Calculated properties

Task: estimate the r2SCAN result for the F interstitial (F_i) in ferroelectric orthorhombic HfO2.
Answer: net atomic charge of F from Bader analysis, defect charge state +1 -0.78 e and net atomic charge of F from Bader analysis, defect charge state -1 -0.80 e

Task: estimate the r2SCAN+rVV10//rev-vdW-DF2 result for the reaction Al(CH3CH(CH2)CH3)2(EtCp)* → Al(CH3CH(CH2)CH3)(EtCp)* + CH3CH(CH2)CH3* on Al/Co-terminated CoAl(110) (remark: the same calculation in rev-vdW-DF2 missed its lab check; the program warned about an electronic state; the slab's lower magnetic state isn't used).
Answer: forward barrier Ea,fwd, referenced to the adsorbed reactant 0.25 eV and transition-state energy relative to the gas-phase reactant -3.30 eV